Computed values

NaSnN (space group P63mc) was studied in r²SCAN, where its formation energy per atom equals -0.2 eV atom⁻¹.
tetragonal LiNi₂Al₄ (space group P4/mmm) was studied in r²SCAN, where its line resistivity at 8 nm linewidth and 300 K (square cross-section, r2SCAN) equals 15.5 uOhm cm.
Within r²SCAN, cubic BaRh₄Sn₁₂ (space group Im3̄) is found to have a calculated energy band gap of 0.0 eV.
Within r2SCAN+rVV10, orthorhombic CsYHgSe₃ (space group Cmcm) (remark: without LO-TO splitting) is found to have a top zone-centre optical mode of 207 cm^-1.
Within r2SCAN's bands fitted to HSE06's (with spin-orbit coupling), tetragonal BaPbTi₂O₆ (space group P4mm) (temperature: 300, bands: hse06, carriers: holes, doping: 19) is found to have a bandgap of the input band structure (HSE06 with SOC) of 3.03 eV.
Within r²SCAN, monoclinic Li₃NbO₄ (space group C2) is found to have a density ρ of 4.03 g/cm^3, a decomposition energy (negative if stable) of 6 meV/atom and a crystal binding energy relative to isolated atoms of 5.44 eV atom⁻¹.
TiNb2Re (space group Fm-3m) was studied in r²SCAN, where its formation energy per atom equals -0.2 eV atom⁻¹.
Within r2SCAN+D4, triclinic Nb₂O₂Br₃Cl (space group P1) is found to have a formation energy per atom of -1.9 eV atom⁻¹.
Within r²SCAN, Li2Ce3P2O4 (space group I4/mmm) is found to have a formation energy per atom of -2.6 eV atom⁻¹.
tetragonal NaInTe₂ (space group I4̄2d) was studied in r2SCAN+rVV10, where its density ρ equals 4.39 g/cm^3 and its crystal binding energy relative to isolated atoms equals 2.90 eV atom⁻¹.
tetragonal CsBF₄ (space group P4/n) was studied in r²SCAN (remark: without LO-TO splitting), where its top zone-centre optical mode equals 1077 cm^-1.
orthorhombic KLiPdAs₂ (space group Cmcm) was studied in r2SCAN+rVV10, where its formation energy per atom equals -0.6 eV atom⁻¹.
hexagonal LiYSi (space group P6̄m2) was studied in r²SCAN, where its density ρ equals 3.48 g/cm^3, its decomposition energy (negative if stable) equals 145 meV/atom, its crystal binding energy relative to isolated atoms equals 3.98 eV atom⁻¹ and its DOS at the Fermi level equals 0.34 per eV per atom.
Within a learned potential, which relaxed it where DFT didn't, HfTiN (space group Cmmm) is found to have a MLFF-relaxed volume of 13.77 Å^3/atom, a MLIP formation energy of the MLIP-relaxed structure of -1.320 eV atom⁻¹ and a ΔE_hull from MLFF-only structural relaxation of 20 meV/atom.
trigonal CaAl₂C₂ (space group P3̄m1) was studied in HSE, where its calculated minimum direct energy gap equals 2.76 eV.
Within HSE, trigonal Ga₂Sb₂Te₅ (space group P3̄m1) is found to have a calculated energy band gap of 0.6 eV.